Calculated properties

At the r2SCAN+rVV10 level, TlSbTe<sub>2</sub> (space group R-3m) shows a number of electrons in occupied 6s states per Tl atom of 1.9, a thallium 6s band centre (filled states only, valence band top at zero) of -5.40 eV, a number of electrons in occupied 6p states per Tl atom of 1.2, a number of electrons in occupied 5s states per Sb atom of 1.9, an antimony 5s band centre (filled states only, valence band top at zero) of -9.02 eV and a number of electrons in occupied 5p states per Sb atom of 2.7.

According to DFT (r2SCAN), YSc2AgN (space group P4/mmm) has a number of electrons in occupied 2p states per N atom of 4.2 and a nitrogen 2p band centre (filled states only, Fermi level at zero) of -4.13 eV.

According to DFT (r2SCAN), Al<sub>2</sub>O<sub>3</sub> (space group R3m) has a number of electrons in occupied 3p states per Al atom of 0.7, an aluminum 3p band centre (filled states only, valence band top at zero) of -4.27 eV, a number of electrons in occupied 2p states per O atom of 5.2 and an oxygen 2p band centre (filled states only, valence band top at zero) of -3.21 eV.

According to DFT (r2SCAN), Mg<sub>4</sub>VN<sub>4</sub> (space group P-1) has a number of electrons in occupied 3d states per V atom of 3.3, a vanadium 3d band centre (filled states only, valence band top at zero) of -4.85 eV, a number of electrons in occupied 2p states per N atom of 4.7 and a nitrogen 2p band centre (filled states only, valence band top at zero) of -4.58 eV.

According to DFT (r2SCAN), LaCo<sub>2</sub>In<sub>5</sub> (space group Immm) has a number of electrons in occupied 5d states per La atom of 2.0, a lanthanum 5d band centre (filled states only, Fermi level at zero) of -2.00 eV, a number of electrons in occupied 4f states per La atom of 0.2, a lanthanum 4f band centre (filled states only, Fermi level at zero) of -1.02 eV, a number of electrons in occupied 3d states per Co atom of 7.9 and a cobalt 3d band centre (filled states only, Fermi level at zero) of -1.74 eV.

At the r2SCAN+U level, Rb<sub>4</sub>NaNi<sub>3</sub>F<sub>12</sub> (space group Im-3m) shows a number of electrons in occupied 4p states per Rb atom of 6.0, a rubidium 4p band centre (filled states only, Fermi level at zero) of -7.73 eV, a number of electrons in occupied 3d states per Ni atom of 8.0, a nickel 3d band centre (filled states only, Fermi level at zero) of -2.56 eV, a number of electrons in occupied 2p states per F atom of 5.7 and a fluorine 2p band centre (filled states only, Fermi level at zero) of -2.62 eV.

According to r2SCAN+rVV10, CdSn<sub>2</sub>F<sub>6</sub> (space group P-1) has a number of electrons in occupied 4d states per Cd atom of 10, a cadmium 4d band centre (filled states only, valence band top at zero) of -6.82 eV, a number of electrons in occupied 5s states per Sn atom of 1.6, a tin 5s band centre (filled states only, valence band top at zero) of -3.38 eV, a number of electrons in occupied 5p states per Sn atom of 0.9 and a tin 5p band centre (filled states only, valence band top at zero) of -3.40 eV.

According to r2SCAN+rVV10, C<sub>4</sub>H<sub>14</sub>Cl<sub>2</sub>N<sub>2</sub>O<sub>6</sub>Zn (space group C2/c) has a number of electrons in occupied 2p states per C atom of 2.3, a carbon 2p band centre (filled states only, valence band top at zero) of -5.21 eV, a number of electrons in occupied 2p states per O atom of 4.8, an oxygen 2p band centre (filled states only, valence band top at zero) of -3.08 eV, a number of electrons in occupied 3p states per Cl atom of 5.7 and a chlorine 3p band centre (filled states only, valence band top at zero) of -0.75 eV.

According to DFT (r2SCAN), KSrF3 (space group Pnma) has a number of electrons in occupied 3p states per K atom of 6.0, a potassium 3p band centre (filled states only, valence band top at zero) of -9.47 eV, a number of electrons in occupied 2p states per F atom of 5.8 and a fluorine 2p band centre (filled states only, valence band top at zero) of -0.43 eV.

At the DFT (r2SCAN) level, PdSn2 (space group I41/acd) shows a number of electrons in occupied 4d states per Pd atom of 9.3, a palladium 4d band centre (filled states only, Fermi level at zero) of -3.76 eV, a number of electrons in occupied 5s states per Sn atom of 1.5, a tin 5s band centre (filled states only, Fermi level at zero) of -7.32 eV, a number of electrons in occupied 5p states per Sn atom of 2.5 and a tin 5p band centre (filled states only, Fermi level at zero) of -3.68 eV.

According to r2SCAN+U, Rb<sub>2</sub>NiPu<sub>3</sub>O<sub>12</sub> (space group P-1) has a number of electrons in occupied 5f states per Pu atom of 4.8, a plutonium 5f band centre (filled states only, valence band top at zero) of -2.17 eV, a number of electrons in occupied 2p states per O atom of 4.5 and an oxygen 2p band centre (filled states only, valence band top at zero) of -2.72 eV.

At the r2SCAN+rVV10 level, PaHICl (space group R3m) shows a number of electrons in occupied 5p states per I atom of 5.0, an iodine 5p band centre (filled states only, Fermi level at zero) of -4.49 eV, a number of electrons in occupied 3p states per Cl atom of 5.2 and a chlorine 3p band centre (filled states only, Fermi level at zero) of -6.05 eV.

According to DFT (r2SCAN), EuRhTeO<sub>6</sub> (space group P-31c) has a number of electrons in occupied 5d states per Eu atom of 1.0, a europium 5d band centre (filled states only, Fermi level at zero) of -4.33 eV, a number of electrons in occupied 4f states per Eu atom of 6.3, a europium 4f band centre (filled states only, Fermi level at zero) of -1.04 eV, a number of electrons in occupied 4d states per Rh atom of 7.2 and a rhodium 4d band centre (filled states only, Fermi level at zero) of -2.39 eV.

According to DFT (r2SCAN), VMoNiIr (space group Pmmm) has a number of electrons in occupied 5d states per Ir atom of 7.9 and an iridium 5d band centre (filled states only, Fermi level at zero) of -3.71 eV.

At the DFT (r2SCAN) level, BaMgCu (space group I4/mmm) shows a number of electrons in occupied 5p states per Ba atom of 6.0, a barium 5p band centre (filled states only, Fermi level at zero) of -14.22 eV, a number of electrons in occupied 3d states per Cu atom of 9.9 and a copper 3d band centre (filled states only, Fermi level at zero) of -2.89 eV.

At the DFT (r2SCAN) level, TiRu<sub>7</sub>O<sub>16</sub> (space group Immm) shows a number of electrons in occupied 3d states per Ti atom of 1.9, a titanium 3d band centre (filled states only, Fermi level at zero) of -4.74 eV, a number of electrons in occupied 4d states per Ru atom of 5.9, a ruthenium 4d band centre (filled states only, Fermi level at zero) of -3.38 eV, a number of electrons in occupied 2p states per O atom of 4.8 and an oxygen 2p band centre (filled states only, Fermi level at zero) of -4.72 eV.

According to r2SCAN+rVV10, monoclinic KZn₂Cl₅ (space group P2₁/m) has a number of electrons in occupied 3p states per K atom of 6.0, a potassium 3p band centre (filled states only, valence band top at zero) of -11.31 eV, a number of electrons in occupied 3d states per Zn atom of 10, a zinc 3d band centre (filled states only, valence band top at zero) of -4.94 eV, a number of electrons in occupied 3p states per Cl atom of 5.7 and a chlorine 3p band centre (filled states only, valence band top at zero) of -1.42 eV.

According to DFT (r2SCAN), V<sub>2</sub>Mn<sub>4</sub>Ga<sub>3</sub> (space group P-3m1) has a number of electrons in occupied 3d states per V atom of 3.9, a vanadium 3d band centre (filled states only, Fermi level at zero) of -1.96 eV, a number of electrons in occupied 3d states per Mn atom of 5.7, a manganese 3d band centre (filled states only, Fermi level at zero) of -2.83 eV, a number of electrons in occupied 4s states per Ga atom of 1.2 and a gallium 4s band centre (filled states only, Fermi level at zero) of -7.50 eV.

At the DFT (r2SCAN) level, Y<sub>2</sub>Mg (space group P4/mmm) shows a number of electrons in occupied 4d states per Y atom of 2.2 and an yttrium 4d band centre (filled states only, Fermi level at zero) of -0.95 eV.

According to r2SCAN+rVV10, TlOH (space group P2<sub>1</sub>) has a number of electrons in occupied 6s states per Tl atom of 1.6, a thallium 6s band centre (filled states only, valence band top at zero) of -4.05 eV, a number of electrons in occupied 6p states per Tl atom of 0.9, a thallium 6p band centre (filled states only, valence band top at zero) of -3.16 eV, a number of electrons in occupied 2p states per O atom of 4.9 and an oxygen 2p band centre (filled states only, valence band top at zero) of -3.83 eV.

According to r2SCAN+U, Fe<sub>2</sub>IrO<sub>6</sub> (space group P4<sub>2</sub>/mnm) has a number of electrons in occupied 3d states per Fe atom of 5.6, an iron 3d band centre (filled states only, Fermi level at zero) of -6.10 eV, a number of electrons in occupied 5d states per Ir atom of 6.1, an iridium 5d band centre (filled states only, Fermi level at zero) of -4.83 eV, a number of electrons in occupied 2p states per O atom of 5.0 and an oxygen 2p band centre (filled states only, Fermi level at zero) of -3.72 eV.

At the DFT (r2SCAN) level, YPtZn<sub>3</sub> (space group P2<sub>1</sub>/m) shows a number of electrons in occupied 4d states per Y atom of 2.5, an yttrium 4d band centre (filled states only, Fermi level at zero) of -2.72 eV, a number of electrons in occupied 5d states per Pt atom of 9.2, a platinum 5d band centre (filled states only, Fermi level at zero) of -3.52 eV, a number of electrons in occupied 3d states per Zn atom of 10 and a zinc 3d band centre (filled states only, Fermi level at zero) of -7.58 eV.

At the DFT (r2SCAN) level, NaCuHfTe2S (space group Cmcm) shows a number of electrons in occupied 3d states per Cu atom of 9.7, a copper 3d band centre (filled states only, valence band top at zero) of -2.88 eV, a number of electrons in occupied 5d states per Hf atom of 2.8, a number of electrons in occupied 5s states per Te atom of 1.8, a tellurium 5s band centre (filled states only, valence band top at zero) of -11.52 eV and a number of electrons in occupied 5p states per Te atom of 4.6.

According to r2SCAN+rVV10, Cs2Tb6N2Te7 (space group C2/m) has a number of electrons in occupied 5s states per Te atom of 1.7, a tellurium 5s band centre (filled states only, valence band top at zero) of -10.50 eV, a number of electrons in occupied 5p states per Te atom of 4.7 and a tellurium 5p band centre (filled states only, valence band top at zero) of -1.98 eV.

According to DFT (r2SCAN), BaRu2Sn2B (space group P4/mmm) has a number of electrons in occupied 5p states per Sn atom of 2.8, a tin 5p band centre (filled states only, Fermi level at zero) of -3.13 eV, a number of electrons in occupied 2p states per B atom of 2.2 and a boron 2p band centre (filled states only, Fermi level at zero) of -3.96 eV.

According to r2SCAN+rVV10, CsRbHBr<sub>3</sub> (space group Cmcm) has a number of electrons in occupied 4p states per Br atom of 5.6 and a bromine 4p band centre (filled states only, valence band top at zero) of -1.01 eV.

At the r2SCAN+U+rVV10 level, KFe<sub>3</sub>Cl<sub>8</sub> (space group C2/m) shows a number of electrons in occupied 3p states per K atom of 6.0, a potassium 3p band centre (filled states only, Fermi level at zero) of -12.83 eV, a number of electrons in occupied 3d states per Fe atom of 6.1, an iron 3d band centre (filled states only, Fermi level at zero) of -5.04 eV, a number of electrons in occupied 3p states per Cl atom of 5.6 and a chlorine 3p band centre (filled states only, Fermi level at zero) of -3.08 eV.

At the DFT (r2SCAN) level, La<sub>3</sub>Fe<sub>7</sub>Ga<sub>2</sub> (space group R-3m) shows a number of electrons in occupied 4s states per Ga atom of 1.2, a gallium 4s band centre (filled states only, Fermi level at zero) of -6.71 eV, a number of electrons in occupied 4p states per Ga atom of 2.5 and a gallium 4p band centre (filled states only, Fermi level at zero) of -2.99 eV.

At the DFT (r2SCAN) level, Zn<sub>4</sub>GaAl<sub>5</sub> (space group C2/m) shows a number of electrons in occupied 3d states per Zn atom of 9.9, a zinc 3d band centre (filled states only, Fermi level at zero) of -7.97 eV, a number of electrons in occupied 4s states per Ga atom of 1.2, a gallium 4s band centre (filled states only, Fermi level at zero) of -6.03 eV, a number of electrons in occupied 4p states per Ga atom of 2.4 and a gallium 4p band centre (filled states only, Fermi level at zero) of -4.46 eV.

According to DFT (r2SCAN), Li<sub>2</sub>V<sub>2</sub>Se<sub>3</sub>S (space group P3m1) has a number of electrons in occupied 3d states per V atom of 3.8, a vanadium 3d band centre (filled states only, valence band top at zero) of -2.02 eV, a number of electrons in occupied 4p states per Se atom of 4.8, a selenium 4p band centre (filled states only, valence band top at zero) of -3.48 eV, a number of electrons in occupied 3p states per S atom of 4.8 and a sulfur 3p band centre (filled states only, valence band top at zero) of -3.85 eV.

According to DFT (r2SCAN), Sc(HPO4)(H2PO4)·H2O (space group P21/c) has a number of electrons in occupied 2p states per O atom of 5.0 and an oxygen 2p band centre (filled states only, valence band top at zero) of -3.02 eV.

At the DFT (r2SCAN) level, Ba<sub>4</sub>Ir<sub>3</sub>TaO<sub>12</sub> (space group R-3m) shows a number of electrons in occupied 5p states per Ba atom of 5.9, a barium 5p band centre (filled states only, valence band top at zero) of -12.30 eV, a number of electrons in occupied 5d states per Ir atom of 6.8, an iridium 5d band centre (filled states only, valence band top at zero) of -3.76 eV, a number of electrons in occupied 5d states per Ta atom of 2.4 and a tantalum 5d band centre (filled states only, valence band top at zero) of -5.33 eV.